Computed values

Compound, System, Theory, Remark, Increase in infrared intensity per cell (equivalent single line of the same height) [km/mol]
α-cristobalite SiO2(101) with 4.9 single silanols per nm², "gain peak (mostly the O-H stretch of hydrogen-bonded OH bonded to Si) in the infrared difference spectrum (after less before, reacting groups only, field normal to the surface, 20 cm-1 line width) of the step O-H* + HfCp(NMe2)3 → O-Hf(NMe2)3* + CpH, 1.6 nm² cell", r²SCAN+rVV10, not checked against measurements; the product may have lower forms, 670